Calculated properties

r2SCAN+rVV10 run on a-HfO2 with a surface OH coverage of 6.7 per nm², reaction [C2H3O2]* + HfCp(OMe)3 → OMe* + [C2H3O2]Hf(C5H5)(OMe)2* (HfCp(OMe)3 = (cyclopentadienyl)trimethoxohafnium) at a full inhibitor layer of acetic acid (bound by AcOH + OH* → C2H3O2* + H2O; 6.7 per nm²), less one molecule per cell,, 1.19 nm² cell (remark: an unconfirmed saddle; one patch of a glass that a learned potential made) finished: shortest reacting Hf–O bond distance in the transition-state structure, of 3 = 1.99 Å, longest of the 3 reacting Hf–O distances at the transition state = 3.29 Å
r2SCAN+rVV10 run on clean Cu(111) surface, reaction HfCp(OMe)3 → Hf(C5H5)(OMe)2* + OMe* (HfCp(OMe)3 = (cyclopentadienyl)trimethoxohafnium) at a full inhibitor layer of acetic acid (bound by AcOH → C2H3O2* + ½ H2; 6.7 per nm²), less one molecule per cell,, 1.48 nm² cell (remark: the inhibitors move aside, over an unknown barrier) finished: reacting Hf-O distance at the transition state = 2.94 Å, reacting O-Cu distance at the transition state = 2.05 Å